| crystal | symmetry | method | D_calc [g/cc] | formation energy ΔEcp relative to the most competing phases [meV per atom] | E_coh [eV atom⁻¹] |
|---|---|---|---|---|---|
| Na2PdS2 | Cmc21 | r2SCAN+rVV10 | 3.70 | -21 | 3.56 |